According to r2SCAN+U+rVV10, NiTiF6 (R-3) has a maximum local magnetic moment of 1.76 μ_B, a magnetization of 0.00 T and a FM stabilisation energy against the most favourable competing order of -2 meV per magnetic atom.
At the r2SCAN meta-GGA level, FeGeNi₂ (Fm3̄m) shows a maximum local magnetic moment of 3.04 μ_B, a magnetization of 0.00 T, an absolute spin polarisation at the Fermi level of 0.0 % and a FM stabilisation energy against the most favourable competing order of -5 meV per magnetic atom.
According to r2SCAN meta-GGA, Li₃NbNi₃O₈ (C2/m) has a maximum local magnetic moment of 1.61 μ_B, a magnetization of 0.00 T and a FM stabilisation energy against the most favourable competing order of -7 meV per magnetic atom.
At the r2SCAN meta-GGA level, Mn₂O₆TaV (Pc) shows a maximum local magnetic moment of 4.08 μ_B, a magnetization of 0.00 T and a FM stabilisation energy against the most favourable competing order of -46 meV per magnetic atom.
According to r2SCAN+U, NaMnCl3 (R-3) (remark: the magnetic order is undecided) has a maximum local magnetic moment of 4.50 μ_B, a magnetization of 0.00 T and a FM stabilisation energy against the most favourable competing order of 0.0 meV per magnetic atom.
According to r2SCAN+U, Cr3WO8 (P2) has a maximum local magnetic moment of 2.35 μ_B, a magnetization of 0.77 T and a FM stabilisation energy against the most favourable competing order of 6.5 meV per magnetic atom.
According to r2SCAN meta-GGA, BaMnBiAs (I4/mmm) has a maximum local magnetic moment of 4.10 μ_B, a magnetization of 0.00 T, an absolute spin polarisation at the Fermi level of 0.0 % and a FM stabilisation energy against the most favourable competing order of -329 meV per magnetic atom.
According to r2SCAN meta-GGA, CrLi₂NbO₄ (P6₃/mmc) has a maximum local magnetic moment of 2.38 μ_B and a magnetization of 0.00 T.